r2SCAN+rVV10 run on Sn₄SiC₃ in Pmm2, P = 1.5 GPa finished: DOS within ~0.2 eV of E_F = 0.322 states/eV per atom
GGA-PBE run on SiGa in I4̄m2 finished: DOS within ~0.2 eV of E_F = 0.450 states/eV per atom, mean carrier speed at the Fermi energy = 11.29 10⁵ m/s